First-principles data

With r2SCAN, we obtain for Mn$_5$NiSi$_6$ in P2$_1$ a maximum local magnetic moment of 2.18 Bohr magnetons, a μ$_{0M}$ of 0.77 T, a magnitude of the spin polarisation P at the Fermi energy of 52 % and an energy of the lowest non-ferromagnetic order relative to the ferromagnetic state of 16 meV per magnetic atom.
Calculations on Cr$_4$Si$_3$ in I222 with r2SCAN yield a maximum local magnetic moment of 2.90 Bohr magnetons, a μ$_{0M}$ of 0.12 T, a magnitude of the spin polarisation P at the Fermi energy of 35 % and an energy of the lowest non-ferromagnetic order relative to the ferromagnetic state of -119 meV per magnetic atom.
Calculations on Li$_2$NiO$_{12}$P$_4$ in P$\bar{1}$ with HSE06 (remark: the magnetic order is undecided) yield a maximum local magnetic moment of 1.76 Bohr magnetons, a μ$_{0M}$ of 0.09 T and an energy of the lowest non-ferromagnetic order relative to the ferromagnetic state of 0.0 meV per magnetic atom.
With r2SCAN+rVV10, we obtain for CuF$_4$Fe$_2$O$_2$ in P4$_2$/mnm a maximum local magnetic moment of 3.83 Bohr magnetons, a μ$_{0M}$ of 0.00 T and an energy of the lowest non-ferromagnetic order relative to the ferromagnetic state of -134 meV per magnetic atom.
With r2SCAN+U, we obtain for MnO$_3$Rh in P6$_3$/mmc (remark: the magnetic order is undecided) a maximum local magnetic moment of 3.20 Bohr magnetons and a μ$_{0M}$ of 0.29 T.
Calculations on O$_5$RuZn$_3$ in Pmn2$_1$ with r2SCAN yield a maximum local magnetic moment of 1.02 Bohr magnetons, a μ$_{0M}$ of 0.00 T and a magnitude of the spin polarisation P at the Fermi energy of 0.00 %.
With r2SCANh, we obtain for CuO in Cccm a maximum local magnetic moment of 0.65 Bohr magnetons, a μ$_{0M}$ of 0.00 T and an energy of the lowest non-ferromagnetic order relative to the ferromagnetic state of -49 meV per magnetic atom. In experiments on CuO (C2/c), the ordered moment is 0.65 μB (for Cu).
With r2SCAN, we obtain for HfMo2Mn in Cm a maximum local magnetic moment of 3.20 Bohr magnetons, a μ$_{0M}$ of 0.00 T, a magnitude of the spin polarisation P at the Fermi energy of 0.00 % and an energy of the lowest non-ferromagnetic order relative to the ferromagnetic state of -131 meV per magnetic atom.
Calculations on BCrF$_6$ in P$\bar{1}$ with r2SCAN+U yield a maximum local magnetic moment of 2.40 Bohr magnetons, a μ$_{0M}$ of 0.00 T and an energy of the lowest non-ferromagnetic order relative to the ferromagnetic state of -10 meV per magnetic atom.
With r2SCAN, we obtain for AlCrInMnTi$_4$ in P4/mmm a maximum local magnetic moment of 0.87 Bohr magnetons, a μ$_{0M}$ of 0.02 T and a magnitude of the spin polarisation P at the Fermi energy of 6 %.
Calculations on Mn$_2$Si$_3$V$_3$ in P6$_3$/mcm with r2SCAN yield a maximum local magnetic moment of 2.10 Bohr magnetons, a μ$_{0M}$ of 0.00 T, a magnitude of the spin polarisation P at the Fermi energy of 0.00 % and an energy of the lowest non-ferromagnetic order relative to the ferromagnetic state of -9 meV per magnetic atom.
With r2SCAN+U, we obtain for CoCrLi$_2$O$_4$ in R$\bar{3}$m a maximum local magnetic moment of 2.39 Bohr magnetons, a μ$_{0M}$ of 0.00 T and an energy of the lowest non-ferromagnetic order relative to the ferromagnetic state of -75 meV per magnetic atom.
With r2SCAN+rVV10, we obtain for CoMgTe$_3$ in P2$_1$ (remark: the magnetic order is undecided) a maximum local magnetic moment of 1.25 Bohr magnetons, a μ$_{0M}$ of 0.09 T, a magnitude of the spin polarisation P at the Fermi energy of 100 % and an energy of the lowest non-ferromagnetic order relative to the ferromagnetic state of 0.0 meV per magnetic atom.
With r2SCAN+rVV10, we obtain for AlCu$_2$FeTe$_4$ in P$\bar{4}$m2 a maximum local magnetic moment of 3.40 Bohr magnetons, a μ$_{0M}$ of 0.00 T and an energy of the lowest non-ferromagnetic order relative to the ferromagnetic state of -324 meV per magnetic atom.
Calculations on O$_6$RuSi$_2$ in C2 with r2SCAN yield a maximum local magnetic moment of 1.98 Bohr magnetons, a μ$_{0M}$ of 0.00 T and an energy of the lowest non-ferromagnetic order relative to the ferromagnetic state of -4 meV per magnetic atom.
Calculations on F$_3$LiV in P6$_3$22 with r2SCAN yield a maximum local magnetic moment of 2.11 Bohr magnetons, a μ$_{0M}$ of 0.00 T and an energy of the lowest non-ferromagnetic order relative to the ferromagnetic state of -283 meV per magnetic atom.